Computed values

| Compound | Symmetry | Method | Remark | Result |
|---|---|---|---|---|
| O<sub>4</sub>Pb<sub>3</sub>Th<sub>5</sub> | P4/mmm | DFT (r2SCAN) | the magnetic order is undecided | largest atomic magnetic moment 0.38 Bohr magnetons; saturation magnetisation μ_0M_s 0.04 T; modulus of the electron spin polarization P(E<sub>F</sub>) 2 %; magnetic energy difference ΔE = E<sub>other</sub> − E<sub>FM</sub> (lowest-energy other order) 0.0 meV per magnetic atom |
| PbO (lead monoxide) | P4/nmm | DFT (r2SCAN) | - | shear elastic modulus 12 GPa; elastic modulus 30 GPa |
| CuF<sub>24</sub>Ni<sub>8</sub> | P1 | DFT (r2SCAN) | the magnetic order is undecided | magnetic moment per atom 0.15 μB/atom |
| Bi2MgO6 | Pbcn | DFT (r2SCAN) | - | magnetic moment per atom 0.00 μB/atom |